Formula & Symmetry & expt. & Theory & ΔH$_f$ [eV atom⁻¹] \\
\hline
RbIO$_3$ & Cmc2$_1$, no. 36 & - & r2SCAN & -1.00 \\
Mg$_2$GaNbO$_6$ & R3, no. 146 & - & r2SCAN & -2.75 \\
Li$_2$Se$_2$O$_5$ & C2, no. 5 & Li2Se2O5 (phase not stated): formation enthalpy -1.5096 eV/atom (298 K, solution calorimetry) & r2SCAN & -1.35 \\
BiAuBr6 & P-1 & - & r²SCAN+rVV10 & -0.43 \\
orthorhombic BeSiN2 & Pna21 & - & optB86b-vdW & -1.37 \\
TiPdGe & Pnma, no. 62 & - & r2SCAN & -0.73 \\
Rh$_2$Te$_3$ & P$\bar{3}$1m, no. 162 & - & r2SCAN & -0.41 \\
Cs$_4$AuBi$_3$ & P2$_1$, no. 4 & - & r²SCAN+rVV10 & -0.50 \\
HgSbO$_3$ & P$\bar{3}$1m, no. 162 & - & HSE06 & -1.08 \\
NaSnN & P6$_3$mc, no. 186 & - & rev-vdW-DF2 & -0.16 \\
Zr$_5$MoSb$_2$ & I4/mcm, no. 140 & - & PBEsol & -0.52 \\
NbAl$_2$B$_6$ & P6/mmm, no. 191 & - & PBEsol & -0.30 \\
ScSiB & I4$_1$md, no. 109 & - & PBEsol & -0.73 \\
LuZn$_2$ & Imma, no. 74 & - & r²SCAN+rVV10 & -0.42 \\
SrMg2Si2 & I4/mmm & - & r2SCAN & -0.38 \\
ZrCuSi & P4/nmm, no. 129 & - & r2SCAN & -0.71 \\
CdPb$_3$ & Pm$\bar{3}$m, no. 221 & - & PBEsol & 0.05 \\
Cs$_4$SnSbF$_3$ & P3m1, no. 156 & - & rev-vdW-DF2 & -1.98 \\
RaNH & I4mm, no. 107 & - & PBEsol & -0.54 \\
K4O(O2) & I4/mcm & - & r2SCAN & -1.15 \\
LaI$_3$ & P6$_3$/m, no. 176 & LaI3 (Cmcm): formation enthalpy -668.9 kJ/mol (298 K) & r²SCAN+rVV10 & -1.76 \\
LuCo4In & F-43m & - & r2SCAN & -0.15 \\
Rb$_6$SeI & Amm2, no. 38 & - & r2SCAN & -0.81 \\
Li$_2$Ti$_8$O$_{17}$ & C2/m, no. 12 & - & r²SCAN+rVV10 & -3.22 \\
Li$_4$Mg$_2$Pt$_3$Ge$_3$ & P3m1, no. 156 & - & r2SCAN & -0.65 \\
RbNbS2 & P63/mmc & - & r2SCAN & -1.33 \\
NaGeNbO$_5$ & Cc, no. 9 & - & r2SCAN & -2.40 \\
Na2Ba3Po2F4 & I4/mmm & - & r²SCAN+rVV10 & -2.89 \\
Ta$_4$NiH$_5$ & Imm2, no. 44 & - & r2SCAN & -0.09 \\
CaMn$_2$As$_2$ & I4/mmm, no. 139 & - & r2SCAN & -0.83 \\
Na$_2$CaPbO$_4$ & P2/m, no. 10 & - & PBEsol & -1.77 \\
LiLa$_3$S$_4$ & Pm$\bar{3}$m, no. 221 & - & r²SCAN+rVV10 & -2.29 \\